{"formula": "HfN (hafnium nitride)", "sg": "P6_3/mmc, #194", "case": "uniaxial [0001] strain of -1.5%", "xc": "HISS", "density of states N(E) averaged over approximately E_F ± 0.2 eV [states/eV per atom]": 0.180, "energy difference ΔE with respect to the unstrained lattice [meV atom⁻¹]": 4.914, "uniaxial stress (tension positive) [GPa]": -9.330}
{"formula": "Fe2Sn", "sg": "P6_3/mmc, #194", "xc": "AM05", "remark": "doubtful: it includes the strain energy of another functional's geometry", "E_f [eV per atom]": 0.15}
{"formula": "LaScOTe2", "sg": "P4/nmm", "xc": "WC", "remark": "doubtful: it includes the strain energy of another functional's geometry", "E_f [eV per atom]": -2.07}
{"formula": "AtCl3Si", "sg": "Pmn2_1, #31", "xc": "DD-r²SCANH", "calculated minimum vertical band gap [eV]": 6.701}
{"formula": "BeK2Se3SiTe", "sg": "P1, #1", "xc": "PET-MAD-S 1.6 (machine-learned potential)", "lowest zone-centre optic mode frequency (negative when imaginary) [cm-1]": 48.40}
{"formula": "Al2C3V5", "sg": "R-3m, #166", "case": "+4.5% shear deformation between [1-100] and [11-20]", "xc": "DFT (PBEsol)", "density of states N(E) averaged over approximately E_F ± 0.2 eV [states/eV per atom]": 0.507, "energy difference ΔE with respect to the unstrained lattice [meV atom⁻¹]": 10.66, "shear component of the stress tensor [GPa]": 6.887}
{"formula": "MnPt4CoNi3", "sg": "Imm2", "case": "+1% biaxial strain in the (001) plane", "xc": "MACE-MPA-0 (machine-learned potential)", "mean atomic volume [Å³ per atom]": 13.7}
{"formula": "Co3CuPt2", "sg": "C2/m, #12", "xc": "EAM (force field)", "bulk modulus B [GPa]": 193}
{"formula": "C2Cl4N3P", "sg": "Cmcm, #63", "xc": "GW (G₀W₀@HSE06)", "calculated band-gap energy [eV]": 6.53}
{"formula": "AsCaGaO", "sg": "P6_3mc, #186", "case": "+0.75% shear deformation between [0001] and [1-100]", "xc": "hybrid DFT (HSE06)", "remark": "doubtful", "m_e* [mₑ]": 0.28}
{"formula": "C32H30O8S2", "sg": "P-1, #2", "case": "at a pressure of 0.5 GPa", "xc": "rev-vdW-DF2", "hole effective mass (harmonic mean over directions) [mₑ]": 5.393}
{"formula": "BeGa2Te4", "sg": "I-4", "case": "+2% biaxial strain in the (001) plane, other dimensions held", "xc": "hybrid DFT (HSE06)", "mean distance to the closest neighbouring atom [Å]": 2.540, "d_min(Ga–first shell) [Å]": 2.648, "longest Ga bond length in the first coordination shell [Å]": 2.667}
{"formula": "AlO6Pb2Ta", "sg": "P4/mmm, #123", "case": "P4/mmm configuration, 67% heteroatomic pairs", "xc": "HLE16", "calculated band-gap energy [eV]": 2.47}
{"formula": "PSF3 (thiophosphoryl fluoride)", "sg": "Pmn2_1, #31", "case": "at a pressure of 4 GPa", "xc": "HSE06+BSE", "E_B of the lowest-lying direct exciton [eV]": 1.998, "lowest dipole-allowed exciton energy [eV]": 4.329, "refractive index n at 589 nm with electron-hole interaction": 1.709}
{"formula": "C16H14IN3Se2", "sg": "P1, #1", "xc": "HSEsol", "calculated band-gap energy [eV]": 3.28}
{"formula": "ordered In0.6Al0.4P", "sg": "R3m, #160", "case": "-3% equibiaxial strain in (11-20)", "xc": "DFT (r2SCAN)", "m_e* [mₑ]": 0.40}
{"formula": "MgFePd6", "sg": "P4/mmm", "xc": "DFT (PBEsol)", "unit-cell parameter a [Å]": 3.866, "c lattice constant [Å]": 7.709, "density ρ [g/cm3]": 10.36, "mean distance to the closest neighbouring atom [Å]": 2.696, "d_min(Pd–first shell) [Å]": 2.683, "longest Pd bond length in the first coordination shell [Å]": 2.777}
{"formula": "ordered GaP0.75As0.25", "sg": "R3m, #160", "xc": "r²SCAN+D3(BJ)", "remark": "doubtful: it includes the strain energy of another functional's geometry", "E_f [eV per atom]": -0.50}
{"formula": "HfNbSn2TaZr", "sg": "Ama2, #40", "xc": "r²SCAN+SOC", "density of states N(E) averaged over approximately E_F ± 0.4 eV [states/eV per atom]": 0.528, "E − E(C2 ordering) [meV atom⁻¹]": -0.572}
{"formula": "ClMgSbTe2", "sg": "C2/m, #12", "xc": "DFT (LDA)", "hole effective mass (harmonic mean over directions) [mₑ]": 0.460}
{"formula": "C4H7I2NSe2", "sg": "Cc, #9", "xc": "DFT (PBEsol)", "remark": "doubtful", "m_e* [mₑ]": 3.20}
{"formula": "Pb4STe3", "sg": "P4/mmm", "case": "-1% uniaxial strain along [001]", "xc": "DFT (PBEsol)", "remark": "doubtful: the gap is so narrow that the bands may be crossed or inverted", "calculated band-gap energy [eV]": 0.07}
{"formula": "GaMn2Ru", "sg": "P4/mmm, #123", "case": "at a pressure of 2 GPa", "xc": "MACE-MPA-0 (machine-learned potential)", "remark": "doubtful: it relaxed to a cell whose proportions differ from the given one's by over 8%", "mean atomic volume [Å³ per atom]": 13.5}
{"formula": "AgCa2Cl6Li", "sg": "R3, #146", "xc": "DFT (r2SCAN)", "m_e* [mₑ]": 0.53}